Simulation summary

Crystal, Symmetry, Case, Method, Remark, Result, experimental value
indium gallium zinc oxide, "R3m, No. 160", -, DFT-HSE06, -, calculated minimum direct band gap 2.99 eV, ZnInGaO4 (R-3m): band gap = 3.5 eV (single crystal)
BeTl2GeTe4, "I-42m, No. 121", -, DFT-HSE06, -, calculated minimum direct band gap 0.79 eV; calculated SOC-corrected band gap 0.58 eV, -
Cu3Nd3Sb4, "I-43d, No. 220", "gap: HSE06, wavelength: 589, thickness: 500", "r2SCAN with independent particles and HSE06's gap, where absorption reaches 1 per μm", "by direct transitions alone, 0.27 eV above the indirect gap", photon energy at which the absorption coefficient reaches 1 μm⁻¹ 0.71 eV, -
double perovskite InBa2SbO6, -, -, r2SCAN+rVV10, -, bulk modulus 155 GPa, -
MoCrF6, "R-3, No. 148", -, r2SCAN+U, -, bulk modulus 32 GPa, -
Li2GeSe3, "Cmc2_1, No. 36", -, DFT-r2SCAN, -, total magnetic moment per atom 0.00 μ_B/atom, -
yttrium oxyorthogermanate, "C2/c, No. 15", -, DFT-r2SCAN, -, density 4.86 g/cm^3; energy relative to the most stable decomposition products -2 meV atom⁻¹; energy of cohesion 6.47 eV per atom, Y2GeO5 (phase not stated): density = 4.83 g/cm³
Dy2TeS2, "Immm, No. 71", temperature: 300, DFT-PBEsol, -, κ_L along the c axis at 300 K from the phonon BTE with PBEsol 1.33 W/(m·K), -
VMnO4, "Cmcm, No. 63", -, r2SCAN+U, -, maximum local magnetic moment 3.37 μB; μ_0M_s 0.00 T; energy change from FM to the most stable non-FM ordering -41 meV per magnetic atom, -
SnNi4Sc, "F-43m, No. 216", -, "phonons alone in r2SCAN, at 300 K", -, r2SCAN electron mean free path at 300 K 3.2 nm, -
BaCr2O4, Pmmn, -, r2SCAN+U, -, calculated minimum direct band gap 2.86 eV, -
Zn5Cu5Li2, "C2/m, No. 12", -, DFT-r2SCAN, -, G-modulus 29 GPa; elastic modulus (E) 79 GPa, -
AlFe3Sc2(21-31) surface, "R-3m, No. 166", -, DFT-r2SCAN, -, vacuum work function 3.51 eV, -
W2Y2C3, "C2/m, No. 12", element: C, "a learned potential, harmonic, on a structure that the potential relaxed and DFT didn't", -, "lowest Γ-point optical phonon frequency from a machine-learned potential (negative if imaginary) 133 1/cm; ω_max(Γ) (MLIP, no LO-TO splitting) 736 1/cm; MLIP-predicted frequency of the softest cell-doubling mode (negative for an unstable mode) 74 1/cm; largest imaginary phonon frequency from a machine-learning potential (given as negative, 0 if none) 0 1/cm; highest phonon frequency from a machine-learned interatomic potential 737 1/cm; MLIP-predicted mean phonon wavenumber 342 1/cm", -
TlY5Te4, I4/m, -, DFT-r2SCAN, -, cell volume per atom 29.6 Å^3/atom, -
cinnabar-type mercuric selenide, "P3_221, No. 154", -, HSE06+D3, -, calculated band gap E_g 1.26 eV, HgSe (F-43m): band gap = 0.0 eV (zero-gap material)
Sr2AuBi, Fm-3m, -, r2SCAN+rVV10, -, E_form -0.97 eV per atom, -
Al3AuNb2, "P6_3/mmc, No. 194", -, "r2SCAN, from the optical spectrum", -, plasma frequency of the conduction electrons 2.52 eV, -
Co2CaO4(100) surface, "Pmmn, No. 59", no spin, r2SCAN+U, -, surface energy per unit area 2.22 J/m^2, -
Cd4CsP3, "P4/mmm, No. 123", "temperature: 900, bands: hse06, doping: 19", "Boltzmann transport at a constant relaxation time (r2SCAN's bands fitted to HSE06's, with spin-orbit coupling)", -, thermopower at n = 10¹⁹ cm⁻³ and T = 900 K within the constant scattering time approximation -389 μV K⁻¹; transport effective mass at an electron density of 10¹⁹ cm⁻³ and 900 K 0.33 m₀; complexity factor at 900 K under 10¹⁹ cm⁻³ electron doping 3.0; peak thermoelectric power factor (PF) for electrons at 900 K with a constant relaxation time of 10 fs 61.9 μW/(cm K²); maximum n-type power factor along the best axis at 900 K (τ = 10 fs) 86.5 μW/(cm K²); n-type PF_best/PF_worst at 900 K and the optimal doping for the best axis 6.0, -
GaZnPS, "R3m, No. 160", -, HSE06+D3, -, total magnetic moment per atom 0.00 μ_B/atom, -
ZnZr3S, "Cmcm, No. 63", -, DFT-r2SCAN, -, E_form -0.88 eV per atom, -
Sr4OF6, P42/nmc, (201) surface, DFT-r2SCAN, -, surface energy per unit area 0.51 J/m^2, -
hcp cobalt, "P6_3/mmc, No. 194", -, DFT-r2SCAN, -, maximum local magnetic moment 1.89 μB; μ_0M_s 1.92 T; Fermi-level spin polarization magnitude 68 %; energy change from FM to the most stable non-FM ordering 140 meV per magnetic atom, "ordered moment = 1.72 μB (for Co, 0 K, neutron diffraction), saturation magnetisation = 1.797 T (0 K)"